First-principles data

According to SevenNet-l3i5 (machine-learned potential), Ag₂CuCoBa₄N₂ (I4/mmm) has a Voigt–Reuss–Hill shear modulus of 19.75 GPa, a polycrystalline Young's modulus (Hill) of 50.96 GPa, an elastic stiffness constant C11 of 71.42 GPa, an elastic stiffness constant C12 of 31.95 GPa, an elastic stiffness constant C13 of 19.68 GPa and an elastic stiffness constant C33 of 78.99 GPa.

At the rVV10 level, Cd4Sb3AsBr4 (Cm) shows a Voigt–Reuss–Hill shear modulus of 12.23 GPa, a polycrystalline Young's modulus (Hill) of 30.24 GPa, a maximum zone-centre phonon frequency ω_max of the modelled cell of 201.6 cm⁻¹ and a Poisson's ratio from the Hill-averaged bulk and shear moduli of 0.236.